Formula, Symmetry, System, Theory, Remark, Result
potassium osmate (K2OsO4), "I4/mmm, no. 139", -, r²SCAN, the magnetic order is undecided, magnetic moment 0.18 μB/atom
(011) La2Pd6Si surface, "Immm, no. 71", -, RPBE, -, adsorption energy of O by RPBE 0.31 eV; adsorption energy of CO by RPBE -0.54 eV; adsorption energy of O less that of CO by RPBE 0.85 eV
InTaO2, "P6_3/mmc, no. 194", -, r²SCAN+rVV10, -, magnetic moment 0.00 μB/atom
BiAl2O3F3, "P31m, no. 157", -, r²SCAN+rVV10, -, volume 12.3 Å³/atom
Pd11Ag24As, Cm, -, r²SCAN, -, shear modulus 34 GPa; Young's modulus 93 GPa
Zr4Hg2C3, "P-3m1, no. 164", -, r²SCAN, -, formation energy -0.80 eV/atom
(11-20) Ni2Sn surface, "P6_3/mmc, no. 194", -, r²SCAN, "on (11−20), C next to Ni, O to Ni and Sn", energy of CO2's fragments side by side in r2SCAN -0.19 eV
ZnBeTe2, "Pna2_1, no. 33", -, DD-r²SCANH with spin-orbit coupling, -, excess of the least direct gap over the band gap by DD-r2SCANH 0.00 eV
Zn4PdO6, "C2/m, no. 12", -, HSE06, -, calculated least direct gap 3.06 eV; calculated band gap with spin-orbit coupling 2.85 eV; density 6.51 g/cm³; energy above competing phases 128 meV/atom
GdGa18B5N24, P1, (011) surface, r²SCAN, -, surface energy 1.58 J/m2
La3ScO6, P21/c, -, HSE06, -, calculated band gap 5.88 eV
CsMg4Al8P3Te12, "I-4, no. 82", -, r²SCAN, -, volume 30.7 Å³/atom
K2CuAlF6, "Fm-3m, no. 225", -, r²SCAN+rVV10, -, density 3.65 g/cm³; energy above competing phases 80 meV/atom; cohesive energy 4.57 eV/atom
La3Si6N11, "P4bm, no. 100", site: La1, r²SCAN+U ΔSCF, -, Stokes shift of Ce³⁺ 0.34 eV
In6W4Se17, "P312, no. 149", -, r²SCAN, -, calculated band gap 0.00 eV
(111) Mg2VB5 surface, "Cmcm, no. 63", -, r²SCAN, -, work function 4.08 eV
Hf5TiC6, "C2/m, no. 12", -, RPBE, -, adsorption energy of H by RPBE -0.44 eV; adsorption energy of O by RPBE 0.02 eV; adsorption energy of H less that of O by RPBE -0.45 eV
(010) TiFeCo surface, "Imma, no. 74", -, r²SCAN, -, surface energy 2.53 J/m2
calcium thiocyanate (Ca(SCN)2), "C2/c, no. 15", (100) slab, band alignment in G0W0 (on r²SCAN's bands), -, ionisation energy by G0W0 at the most stable face 8.17 eV; electron affinity by G0W0 at the most stable face 2.13 eV
NiHfO3, R3c, -, PBEsol, -, formation energy -2.33 eV/atom
Y7MnSc4N12, Cm, -, r²SCANh, -, volume 13.2 Å³/atom
Be8PbGe7P16, "P-4, no. 81", -, r²SCAN, -, calculated band gap 0.85 eV
Sc5Ti4N7, "P-3m1, no. 164", -, r²SCAN, -, largest atomic moment 0.51 μB; magnetisation 0.00 T; size of the spin polarisation at Fermi level 0.00 %; lead of parallel spins over the best other order -24 meV per magnetic atom
CaBeO2, I-42d, -, r²SCAN, -, volume 10.1 Å³/atom
SrNiBN, "P4/nmm, no. 129", -, r²SCAN+rVV10, -, bulk modulus 120 GPa
Lu7ScHf6N14, "P1, no. 1", -, r²SCAN, -, density 12.25 g/cm³; energy above competing phases 2 meV/atom; cohesive energy 7.03 eV/atom; states at Fermi level 0.20 per eV per atom
(210) TaIrAs surface, "Pnma, no. 62", -, r²SCAN, -, work function 4.70 eV
Bi2In13Se21, P-3, -, r²SCAN+rVV10, -, calculated band gap 0.00 eV
Si4N5, "C2/m, no. 12", -, r²SCAN, -, bulk modulus 199 GPa
(0001) Pt3In2P2 surface, "R-3m, no. 166", -, r²SCAN+rVV10, -, work function 4.90 eV
Lu2Zr11C12, "R-3m, no. 166", H_i, r²SCAN, -, binding energy of one added H atom 1.10 eV; volume that one added H atom takes up -3.0 Å³; change of the cell's net moment with one H atom added 0.00 μB
LiCaGaN2, "P2_1/c, no. 14", -, r²SCAN, -, volume 11.7 Å³/atom